Simulation summary

Task: estimate the r2SCAN result for ScRhBi2 (P4/nmm).
Answer: minimum rhodium–bismuth bond distance d$_{min}$ 2.77 Å, minimum scandium–rhodium bond distance d$_{min}$ 2.95 Å and closest Bi–Bi contact distance 3.18 Å